DFT results

r2SCAN+rVV10 gives the band of the antisymmetric deformation of CH3 bonded to Si (6 modes per cell) at the reacting site after the step Ge-H* + SiMe3(NMe2) → Ge-SiMe3* + HNMe2 on H-terminated Ge(100)-(2×1) (one H per dimer atom) (1.3 nm² cell) (remark: the product may have lower forms) a harmonic wave number of the lowest-energy mode in the band of 1426 cm⁻¹ and a harmonic wavenumber of the highest mode in the band of 1450 cm⁻¹.

transition-state theory with Eckart tunneling on PW6B95-D3(BJ)//ωB97X-D3(BJ) gives the gas-phase reaction RuCp2 + Si(OH)3(Si(OH)3) → Ru(Si(OH)3)Cp + Si(OH)3(cyclo[CHCHCHCHCH]) (second reactant: a molecular model of an oxygen vacancy, which is an Si-Si bond; surface modeled: silica) (remark: not checked against measurements; in ωB97M-V at 300 °C it's limited by the products' separation, so only an upper bound; the new group bends back onto the metal, which a surface may not allow) a decadic logarithm of the reaction rate constant in cm³ per molecule per second at 100 °C in the high-pressure limit of -47.3, a decadic logarithm of the reaction rate constant in cm³ per molecule per second at 200 °C in the high-pressure limit of -38.8, a decadic logarithm of the reaction rate constant in cm³ per molecule per second at 300 °C in the high-pressure limit of -33.3 and a decadic logarithm of the reaction rate constant in cm³ per molecule per second at 400 °C in the high-pressure limit of -29.5.